Formula  Case  Functional  Remark  Result
vacuum-separated Hf0.5Zr0.5O2 (011) slab containing 8 cation layers and constructed from the monoclinic structure (space group P21/c)  alternating Hf/Zr layers, coverage of 3 HCl per 38 Å² surface cell on each side  r²SCAN+rVV10  the same calculation in HSE06 missed its lab check; some molecules are loosely bound and turn easily; sensitive to the arrangement of H; the k-mesh can miss a band edge  ionisation potential from the bulk valence band maximum at the higher-vacuum-level face 8.77 eV; ionisation energy from the bulk band edge (face with the lower vacuum level) 7.99 eV
bare NiSi(010), in the setting Pnma, whose b is the shortest axis  F atom (bonded to Ta; F-Ta 1.86 Å; one of 2 alike) of intact adsorbed TaF5, coverage 0.89 per nm²  PBEsol ΔSCF on r²SCAN+rVV10 geometries  not checked against measurements; the thin slab distorts; the surface is metastable, as it has a lower form; partly dissociated, with a bond stretched by over 18%; at best metastable, as a reacted form is lower  ΔEB(F 1s) + Φ(adsorbate-free surface), relative to the average over 5 F bonded to Ta in gaseous TaF5 -3.40 eV